Calculations on an ordered alloy with selenium at a site fraction x = 1/16 on the silicon sublattice of Si (Fd3̄m) (neutral Si15Se cell of symmetry R3m, in shear on (111) along [11-2], other stresses relaxed) with r2SCAN (remark: the structure may change to another form before the highest stress; the cell distorts with no load, and only one orientation of that was followed; a metastable form, as the cell has a lower one with no load) yield a bond distance r_Si–Se (bond with the largest elongation, shear strain 12.2%) of 2.591 Å, a bond distance r_Si–Se (bond with the largest elongation, shear strain 15.8%) of 2.607 Å, a bond distance r_Si–Se (bond with the largest elongation, shear strain 19.2%) of 2.614 Å, a bond distance r_Si–Se (bond with the largest elongation, shear strain 22.8%) of 2.607 Å, a bond distance r_Si–Se (bond with the largest elongation, shear strain 26.2%) of 2.595 Å and a bond distance r_Si–Se (bond with the largest elongation, shear strain 29.8%) of 2.600 Å.